Mn4Co3 in R-3 | r2SCAN meta-GGA | electrons per atom (filled shells, Mn 3d) 5.7 | band centre from the Fermi level (filled shells, Mn 3d) -2.36 eV | electrons per atom (filled shells, Co 3d) 7.9 | band centre from the Fermi level (filled shells, Co 3d) -1.79 eV